Relaxed structures from a DFT study of Bi on P's site at the P core of the 30° Shockley partial in InP (F-43m)

They can include metastable forms and reference structures, such as a clean host or a free molecule. Learned potentials proposed many of the starting structures, and made any amorphous part.

The defect in the dipole's cell (BiIn288P287, charge -2), relaxed in r2SCAN:
576
Lattice="22.3452 -20.4671 0.9988 21.172 20.4671 -0.9253 0 0 16.707" pbc="T T T"
P 13.006 9.793 -0.407
In 27.557 7.22 -0.256
P 27.52 9.772 -0.254
In 15.435 10.632 -0.276
In 29.916 10.645 -0.338
P 17.906 6.392 -0.231
P 25.151 6.374 -0.197
In 20.322 7.231 -0.194
P 20.291 9.787 -0.206
In 22.704 10.635 -0.2
P 15.463 13.193 -0.248
P 22.703 13.19 -0.155
In 17.887 14.042 -0.169
In 25.113 14.048 -0.187
P 17.951 16.598 -0.073
P 25.14 16.6 -0.093
In 20.373 17.467 -0.046
In 27.994 -2.983 0.232
In 13.53 -3.034 0.271
P 30.528 -7.229 0.393
In 11.194 -6.588 0.443
P 32.972 -3.742 0.368
In 32.948 -6.322 0.484
P 11.216 -4.083 0.454
P 8.744 -7.287 0.632
In 6.371 -2.985 0.791
In 35.413 -2.928 0.851
P 6.397 -0.423 0.986
In 4.051 0.447 1.007
P 42.912 -0.441 1.11
In 40.533 0.428 1.173
P 35.612 -0.396 1.281
P 4.399 2.993 1.272
In 6.859 3.817 1.364
P 6.921 6.384 1.447
In 35.925 3.883 1.522
P 35.971 6.432 1.56
In 9.363 7.195 1.626
P 11.956 2.986 1.733
P 33.519 3.125 1.691
In 31.149 7.282 1.703
P 31.136 9.821 1.732
In 11.793 10.67 1.665
In 14.357 3.877 1.842
P 14.27 6.426 1.763
P 28.765 6.381 1.829
In 16.693 7.25 1.85
P 16.664 9.805 1.824
In 26.311 10.614 1.842
Bi 9.987 -0.583 1.914
P 19.205 2.98 1.944
In 28.829 3.824 1.889
P 21.534 6.379 1.901
In 23.943 7.221 1.893
P 23.902 9.773 1.886
In 19.084 10.643 1.882
P 19.092 13.198 1.923
P 26.29 13.16 1.886
In 21.508 14.05 1.942
P 31.26 -0.456 1.978
P 26.431 2.967 1.956
In 21.61 3.825 1.962
P 21.552 16.605 2.037
In 23.965 17.476 2.014
P 17.017 -0.43 2.116
P 24.181 -0.442 2.105
In 19.395 0.429 2.099
In 26.578 0.414 2.069
In 12.553 0.517 2.131
P 19.517 -17.48 2.305
In 21.927 -16.616 2.265
P 22.002 -14.057 2.343
P 19.584 -7.236 2.348
In 21.994 -6.392 2.335
P 21.93 -3.836 2.254
In 17.121 -2.983 2.265
In 24.342 -2.994 2.265
In 33.503 0.659 2.335
In 17.201 -13.191 2.398
In 24.422 -13.209 2.357
P 17.202 -10.638 2.422
P 24.444 -10.649 2.377
In 19.609 -9.792 2.374
In 26.868 -9.812 2.434
P 26.855 -7.251 2.389
In 14.765 -6.42 2.416
P 14.741 -3.869 2.351
P 29.23 -3.841 2.355
In 31.649 -2.953 2.393
In 12.394 -9.866 2.538
P 12.39 -7.336 2.547
In 29.277 -6.399 2.462
P 31.727 -10.69 2.565
P 34.16 -7.219 2.6
In 9.986 -3.346 2.56
In 7.519 -6.467 2.74
In 36.595 -6.4 2.829
P 7.527 -3.935 2.832
P 36.651 -3.841 2.922
In 39.098 -3.01 3.025
P 2.908 -0.432 3.102
In 7.577 0.455 3.145
P 39.352 -0.461 3.247
In 0.539 0.438 3.163
In 36.966 0.371 3.356
P 8.105 2.962 3.462
P 37.093 2.954 3.575
P 10.584 6.297 3.731
In 34.778 7.268 3.667
In 10.606 3.693 3.78
In 32.381 3.987 3.808
P 32.348 6.513 3.798
In 12.996 7.212 3.835
P 13.006 9.79 3.772
In 29.928 10.65 3.837
P 17.908 6.391 3.949
In 27.561 7.234 3.92
P 27.526 9.784 3.923
In 15.431 10.638 3.903
P 15.454 13.202 3.931
P 15.573 2.983 3.961
P 30.037 2.966 3.965
In 17.982 3.834 4.02
In 25.222 3.822 4.037
P 25.156 6.377 3.98
In 20.323 7.231 3.986
P 20.293 9.786 3.972
In 22.707 10.636 3.979
P 22.709 13.19 4.021
In 17.88 14.043 4.015
In 25.12 14.05 3.989
In 30.122 0.387 4.106
P 22.822 2.971 4.062
P 17.937 16.6 4.12
P 25.159 16.601 4.072
In 20.36 17.468 4.139
P 27.734 -0.454 4.196
P 20.588 -0.432 4.203
In 15.836 0.434 4.206
In 22.979 0.418 4.185
P 23.119 -17.472 4.35
In 20.718 -2.985 4.337
P 13.476 -0.441 4.293
In 18.31 -16.627 4.403
In 25.55 -16.616 4.367
P 25.628 -14.055 4.447
In 20.796 -13.208 4.437
P 23.208 -7.243 4.433
In 18.375 -6.388 4.439
P 18.319 -3.835 4.365
P 25.564 -3.848 4.375
In 13.516 -3.004 4.414
In 27.982 -2.996 4.418
P 18.387 -14.064 4.476
In 28.065 -13.233 4.538
P 28.094 -10.661 4.532
P 20.812 -10.647 4.462
In 15.999 -9.794 4.522
In 23.228 -9.801 4.462
P 15.975 -7.244 4.508
In 25.627 -6.404 4.464
P 32.984 -3.732 4.543
P 13.603 -10.659 4.625
In 30.52 -9.805 4.635
P 30.531 -7.228 4.568
In 11.183 -6.504 4.646
In 32.95 -6.317 4.659
P 11.185 -3.983 4.668
P 8.751 -7.278 4.806
In 6.395 -2.974 4.947
In 35.45 -2.973 5.023
In 33.587 0.653 5.132
P 6.482 -0.437 5.231
In 4.131 0.429 5.196
P 42.86 -0.439 5.311
In 40.477 0.427 5.381
P 4.42 2.986 5.446
P 35.828 -0.475 5.488
In 6.889 3.779 5.567
P 6.932 6.359 5.632
In 35.951 3.892 5.68
P 35.981 6.439 5.742
P 9.812 -0.601 5.825
In 9.367 7.189 5.794
In 11.792 10.67 5.84
P 11.89 2.901 5.918
P 33.563 3.103 5.866
P 14.246 6.374 5.938
In 31.144 7.3 5.906
P 31.135 9.838 5.92
In 14.292 3.805 6.018
In 28.818 3.833 6.032
P 28.762 6.39 6.003
In 16.666 7.225 6.023
P 16.655 9.786 5.997
In 26.323 10.637 6.02
P 19.206 2.982 6.127
P 26.423 2.97 6.131
In 21.612 3.827 6.144
P 21.539 6.382 6.08
In 23.949 7.229 6.069
P 23.914 9.784 6.063
In 19.076 10.63 6.058
P 19.094 13.187 6.097
P 26.318 13.187 6.061
In 21.509 14.045 6.116
P 31.466 -0.385 6.182
P 21.562 16.6 6.207
In 23.978 17.472 6.177
P 17.007 -0.429 6.312
P 24.155 -0.446 6.298
In 12.073 0.342 6.309
In 19.388 0.431 6.284
In 26.542 0.416 6.27
In 21.917 -16.616 6.443
P 21.927 -3.838 6.44
In 17.1 -2.983 6.446
In 24.337 -2.996 6.449
P 19.504 -17.481 6.482
P 22 -14.056 6.52
In 24.419 -13.205 6.535
P 19.582 -7.234 6.533
In 21.992 -6.393 6.516
P 14.71 -3.839 6.524
P 29.258 -3.819 6.528
In 17.208 -13.186 6.577
P 17.205 -10.633 6.606
P 24.447 -10.644 6.553
In 19.612 -9.789 6.555
In 26.872 -9.805 6.607
P 26.867 -7.242 6.563
In 14.758 -6.39 6.595
In 29.29 -6.383 6.636
In 31.679 -2.91 6.57
P 31.728 -10.694 6.739
In 12.387 -9.835 6.724
P 12.38 -7.3 6.733
In 9.944 -2.959 6.703
P 34.158 -7.22 6.777
In 7.549 -6.408 6.908
In 36.592 -6.404 7.02
P 7.562 -3.874 7.002
P 36.64 -3.847 7.131
In 39.079 -2.996 7.214
P 2.919 -0.436 7.26
In 0.555 0.44 7.325
In 8.024 0.316 7.361
P 39.295 -0.444 7.471
In 36.908 0.45 7.609
P 8.148 2.908 7.654
P 37.096 3.004 7.764
In 34.769 7.272 7.846
In 10.593 3.73 7.945
P 10.591 6.321 7.907
P 13.009 9.792 7.947
In 32.365 3.905 7.956
P 32.357 6.456 7.965
In 13.004 7.215 8.006
In 29.922 10.675 8.014
P 15.549 2.979 8.136
P 30.001 3 8.13
P 17.899 6.385 8.123
In 27.56 7.233 8.1
P 20.292 9.785 8.148
P 27.527 9.788 8.1
In 15.436 10.631 8.079
P 15.465 13.193 8.107
In 30.178 0.453 8.21
P 22.824 2.971 8.243
In 17.959 3.827 8.193
In 25.227 3.825 8.218
P 25.154 6.38 8.159
In 20.315 7.228 8.161
In 22.706 10.637 8.154
P 22.713 13.193 8.196
In 17.89 14.041 8.188
In 25.125 14.055 8.159
P 25.16 16.606 8.248
P 27.787 -0.437 8.34
In 15.727 0.426 8.349
P 17.956 16.597 8.284
In 20.381 17.466 8.312
P 13.355 -0.435 8.415
P 20.562 -0.433 8.396
In 22.957 0.418 8.378
P 23.124 -17.47 8.52
In 25.557 -16.617 8.529
P 18.3 -3.832 8.548
P 25.578 -3.841 8.548
In 20.703 -2.986 8.517
In 18.326 -16.618 8.588
P 25.631 -14.055 8.62
In 20.803 -13.205 8.616
P 20.821 -10.646 8.638
In 23.235 -9.799 8.639
P 23.217 -7.241 8.608
In 18.365 -6.386 8.62
In 25.635 -6.399 8.638
In 13.476 -2.981 8.601
In 27.997 -2.982 8.586
P 18.395 -14.058 8.654
In 28.066 -13.228 8.703
P 28.092 -10.659 8.705
In 15.99 -9.786 8.699
P 15.96 -7.233 8.687
P 30.529 -7.232 8.745
P 32.972 -3.744 8.722
P 13.59 -10.646 8.808
In 30.52 -9.808 8.807
In 11.151 -6.411 8.797
In 32.947 -6.324 8.837
P 11.113 -3.882 8.781
P 8.745 -7.255 8.979
In 6.393 -2.966 9.112
In 35.412 -2.93 9.206
P 6.513 -0.418 9.306
In 4.155 0.442 9.331
P 42.915 -0.444 9.488
In 40.536 0.426 9.54
P 35.61 -0.398 9.638
P 4.423 2.994 9.614
In 6.893 3.789 9.706
P 6.932 6.366 9.797
In 35.927 3.879 9.876
P 35.978 6.427 9.913
P 33.521 3.125 10.044
In 9.366 7.197 9.969
In 11.795 10.669 10.017
P 9.789 -0.56 10.133
P 11.884 2.922 10.087
P 14.247 6.38 10.115
In 31.152 7.301 10.057
P 31.134 9.844 10.085
In 14.285 3.813 10.196
In 28.832 3.833 10.242
P 28.77 6.392 10.182
In 16.668 7.225 10.201
In 23.94 7.227 10.246
P 16.658 9.786 10.177
P 23.91 9.782 10.239
In 19.078 10.634 10.235
In 26.319 10.636 10.195
P 26.311 13.187 10.236
P 31.261 -0.457 10.33
P 19.186 2.976 10.3
P 26.435 2.972 10.309
In 21.597 3.82 10.317
P 21.53 6.376 10.255
P 19.098 13.193 10.276
In 21.516 14.05 10.293
In 26.585 0.418 10.422
P 21.574 16.607 10.39
In 23.993 17.48 10.357
P 16.912 -0.424 10.478
P 24.191 -0.443 10.459
In 12.066 0.369 10.489
In 19.315 0.422 10.457
In 21.931 -16.619 10.62
P 21.934 -3.839 10.608
In 17.069 -2.976 10.623
In 24.344 -2.995 10.619
P 19.521 -17.481 10.66
P 22.005 -14.059 10.698
In 24.424 -13.211 10.71
P 24.447 -10.65 10.731
In 19.614 -9.793 10.727
P 19.589 -7.239 10.702
P 26.858 -7.25 10.74
In 21.998 -6.394 10.689
P 14.674 -3.826 10.708
P 29.232 -3.842 10.707
In 31.65 -2.954 10.746
In 33.502 0.66 10.687
In 17.204 -13.191 10.751
P 17.207 -10.638 10.773
In 26.869 -9.81 10.782
In 14.739 -6.378 10.773
In 29.279 -6.4 10.814
P 31.729 -10.688 10.917
In 12.369 -9.778 10.893
P 12.337 -7.227 10.902
In 9.918 -2.948 10.875
P 34.161 -7.22 10.954
In 7.54 -6.414 11.083
In 36.595 -6.401 11.183
P 7.551 -3.881 11.17
P 36.652 -3.842 11.277
In 39.101 -3.013 11.379
P 2.987 -0.427 11.438
In 7.87 0.396 11.415
In 0.598 0.433 11.514
P 39.349 -0.464 11.606
In 36.965 0.368 11.712
P 8.113 2.946 11.823
P 37.096 2.95 11.928
In 34.776 7.278 12.005
In 10.575 3.727 12.105
P 10.585 6.319 12.088
P 32.348 6.518 12.147
P 13.008 9.789 12.126
In 32.382 3.991 12.159
In 13.001 7.211 12.184
In 29.929 10.668 12.189
P 15.535 2.971 12.315
P 30.04 2.968 12.316
P 17.894 6.377 12.302
P 25.157 6.38 12.331
In 20.311 7.223 12.338
In 27.561 7.242 12.271
P 20.291 9.781 12.324
P 27.528 9.795 12.275
In 15.433 10.636 12.254
In 22.705 10.636 12.331
P 15.457 13.201 12.283
In 25.128 14.055 12.339
P 22.821 2.97 12.411
In 17.953 3.817 12.374
In 25.222 3.824 12.388
P 22.715 13.193 12.374
In 17.884 14.043 12.366
P 25.172 16.611 12.432
P 27.739 -0.454 12.547
P 20.581 -0.437 12.526
In 22.973 0.417 12.526
In 30.125 0.389 12.458
P 17.946 16.6 12.472
In 20.371 17.467 12.486
In 15.664 0.418 12.553
P 23.134 -17.474 12.701
In 25.565 -16.621 12.705
P 18.307 -3.837 12.702
P 25.569 -3.849 12.726
In 20.708 -2.988 12.682
P 13.253 -0.434 12.656
In 18.313 -16.629 12.756
P 18.391 -14.067 12.827
P 25.634 -14.058 12.799
In 20.799 -13.21 12.79
P 20.817 -10.65 12.814
In 23.231 -9.803 12.815
P 15.97 -7.239 12.842
P 23.213 -7.245 12.785
In 18.372 -6.389 12.784
In 25.631 -6.405 12.816
In 13.459 -2.981 12.801
In 27.986 -2.997 12.77
In 28.067 -13.224 12.87
P 28.094 -10.654 12.88
P 13.6 -10.647 12.944
In 15.999 -9.789 12.865
P 30.532 -7.227 12.922
P 32.985 -3.732 12.896
In 30.521 -9.803 12.986
In 11.123 -6.364 12.998
In 32.95 -6.316 13.012
P 11.06 -3.802 13.012
P 8.735 -7.255 13.161
In 6.417 -2.999 13.293
In 35.45 -2.973 13.376
P 6.614 -0.44 13.482
In 4.221 0.437 13.525
In 33.585 0.654 13.484
P 42.878 -0.439 13.646
In 40.49 0.427 13.727
P 35.824 -0.475 13.843
P 4.432 2.993 13.797
In 6.881 3.826 13.886
In 35.951 3.892 14.027
P 6.929 6.391 13.974
P 35.981 6.438 14.079
In 9.368 7.202 14.15
P 33.563 3.104 14.216
In 11.795 10.674 14.192
P 11.853 2.901 14.269
P 14.237 6.364 14.296
In 31.144 7.298 14.255
P 31.133 9.836 14.267
In 14.28 3.794 14.379
In 28.818 3.831 14.382
P 21.536 6.379 14.43
P 28.761 6.389 14.353
In 16.661 7.217 14.378
In 23.946 7.226 14.42
P 16.652 9.78 14.35
P 23.909 9.78 14.415
In 19.074 10.627 14.41
In 26.318 10.63 14.374
P 19.094 13.185 14.449
P 26.303 13.18 14.421
P 31.466 -0.384 14.535
P 19.204 2.978 14.471
P 26.423 2.969 14.48
In 21.611 3.824 14.492
In 21.51 14.046 14.467
In 23.98 17.475 14.534
P 17.005 -0.438 14.586
P 24.156 -0.448 14.637
In 19.386 0.426 14.598
In 26.543 0.415 14.617
P 21.565 16.602 14.561
P 19.51 -17.48 14.834
In 21.925 -16.618 14.792
P 21.928 -3.84 14.782
In 17.095 -2.989 14.785
In 24.338 -2.998 14.796
In 12.09 0.388 14.808
P 22.003 -14.058 14.873
In 17.209 -13.188 14.924
In 24.422 -13.207 14.884
P 17.206 -10.636 14.948
P 24.448 -10.645 14.907
In 19.613 -9.791 14.903
P 19.584 -7.237 14.876
P 26.867 -7.241 14.917
In 14.758 -6.407 14.936
In 21.993 -6.394 14.865
P 14.706 -3.855 14.862
P 29.258 -3.819 14.882
In 31.679 -2.909 14.923
In 12.385 -9.842 15.039
In 26.872 -9.804 14.958
P 12.374 -7.305 15.015
In 29.29 -6.382 14.99
P 31.729 -10.685 15.094
P 34.159 -7.217 15.129
In 9.932 -3.1 15.221
In 7.536 -6.437 15.275
In 36.594 -6.403 15.371
P 7.526 -3.896 15.383
P 36.641 -3.846 15.482
In 39.08 -2.994 15.562
P 2.95 -0.429 15.573
In 0.573 0.437 15.655
In 7.674 0.434 15.658
P 39.295 -0.441 15.812
P 9.957 -0.627 15.9
In 36.908 0.454 15.958
P 8.097 2.962 15.995
P 37.094 3.009 16.115
In 34.77 7.258 16.184
In 10.584 3.727 16.304
In 32.363 3.9 16.308
P 10.582 6.318 16.267
P 32.355 6.45 16.315
In 12.999 7.217 16.361
P 15.573 2.979 16.487
P 29.998 2.997 16.482
In 17.981 3.836 16.543
In 30.174 0.45 16.564
P 22.825 2.969 16.591
In 25.227 3.821 16.568
P 13.553 -0.475 16.744
P 20.572 -0.434 16.716
P 27.782 -0.438 16.693
In 15.888 0.434 16.684
In 22.965 0.415 16.716
P 23.125 -17.473 16.873
In 18.326 -16.616 16.938
In 25.554 -16.617 16.882
P 18.311 -3.838 16.88
P 25.575 -3.841 16.901
In 20.711 -2.987 16.859
P 18.392 -14.056 17.006
P 25.63 -14.056 16.972
In 20.801 -13.204 16.967
P 20.818 -10.645 16.991
In 15.992 -9.802 17.043
In 23.233 -9.799 16.992
P 15.968 -7.25 17.023
P 23.214 -7.24 16.961
In 18.369 -6.392 16.963
In 25.633 -6.399 16.992
In 28.06 -13.219 17.054
P 13.591 -10.663 17.127
P 28.091 -10.652 17.059
In 30.519 -9.805 17.164
